First-principles data

When Li4SrCa2Si2N6 (space group C2/m) is calculated with HSE06, the theoretical minimum direct band gap is 3.46 eV and the theoretical SOC-corrected band gap is 3.39 eV.
We ran r²SCAN on SrHfGeO5 (space group C2/c) and found that its total magnetic moment per atom is 0.0 Bohr magnetons per atom.
When nickel pyrovanadate (space group P21/c) is calculated with HSE06, the Λ50 at room temperature (phonon BTE, HSE06) is 52.5 nm and the 4ph share of the total scattering rate of heat-carrying phonons at room temperature (HSE06 phonon BTE) is 3.6 %.
When Zn6VO4(PO4)3 (space group P1) (temperature: 300) is calculated with r²SCAN, the lattice thermal conductivity along the c axis at room temperature (BTE, r2SCAN) is 1.19 W/m-K.